First-principles data

revPBE predicts that MnP-type nickel monosilicide (100) (5.1 Å thick film) (remark: doubtful: it includes the strain energy of another functional's geometry) has a surface energy σ of 2.06 J/m2.
PET-OMAD-S (machine-learned potential) predicts that Zr2CN (11-20) in R-3m, No. 166 (8.2 Å thick film) has a surface energy σ of 3.15 J/m2.
PBE predicts that TiNiCuZn (110) in P4mm, No. 99 (4.3 Å thick film) has a surface energy σ of 1.34 J/m2.
PET-OMat-S (machine-learned potential) predicts that ordered InP0.6As0.4 (100) in I-4m2, No. 119 (8.6 Å thick film) has a surface energy σ of 0.51 J/m2.
PET-MAD-S 1.6 (machine-learned potential) predicts that Cd2AsCl (11-20) in P3m1, No. 156 (4.4 Å thick film) has a surface energy σ of 0.18 J/m2.
SevenNet-l3i5 (machine-learned potential) gives the (001) surface of NbWTi2O8 in Immm (10.2 Å film) a surface energy σ of 0.61 J/m2.
rev-vdW-DF2 predicts that LiSbTe2 (100) in P-421m, No. 113 (7.3 Å thick film) (remark: doubtful: it includes the strain energy of another functional's geometry) has a surface energy σ of 0.36 J/m2.
MACE-MPA-0+D3(BJ) (machine-learned potential) predicts that the (100) surface of Li3AgCl3Br in I4mm (5.2 Å film) has a surface energy σ of 0.31 J/m2.